Simulation summary

Within DFT (r2SCAN), IrAl2In2Ba5O13Cl (P63/mmc, no. 194) is found to have a mean Ba Bader volume of 23.5 Å^3, a mean In Bader volume of 11.1 Å^3, a mean Al Bader volume of 3.5 Å^3, a mean Ir Bader volume of 10.9 Å^3, a mean O Bader volume of 14.7 Å^3 and a mean Cl Bader volume of 28.8 Å^3.
Within DFT (r2SCAN), FeCr2Te4 (C2/m) is found to have a single-crystal elastic constant C46 of 6.7 GPa.
Within r2SCAN+U, MnBa3Sb2O6 (P-3m1, no. 164) is found to have a net spin moment of 0.00 μB/atom.
Within DFT (r2SCAN), SrRh2Zn5 (Immm) is found to have a 4d orbital population per Rh atom (occupied states) of 9.0, a rhodium 4d band centre (filled states only, Fermi level at zero) of -2.31 eV, a 3d orbital population per Zn atom (occupied states) of 10 and a zinc 3d band centre (filled states only, Fermi level at zero) of -7.23 eV.
Ti11O18 (P1, no. 1) was studied in r2SCAN+U, where its 3d orbital population per Ti atom (occupied states) equals 2.1, its centre of gravity of the occupied Ti 3d states with respect to the top of the valence band equals -4.11 eV, its 2p orbital population per O atom (occupied states) equals 5.0 and its centre of gravity of the occupied O 2p states with respect to the top of the valence band equals -5.11 eV.
Within DFT (r2SCAN), Cu2Pt6B (Fm-3m, no. 225) is found to have a total DOS at the Fermi energy calculated with SOC of 0.75 per eV per atom and a cohesive energy with SOC of 5.11 eV atom⁻¹.
Within r2SCAN+rVV10, Sn2MgPbCl8 (P2/m, no. 10) is found to have a principal EFG component Vzz at the Sn site of -1.37 ×10²¹ V/m² and a ηQ(Sn) of 0.96.
ZrHg3Se2Br6 (P21/c, no. 14) was studied in r2SCAN with spin–orbit coupling, where its r2SCAN-calculated gap including spin-orbit effects equals 2.37 eV.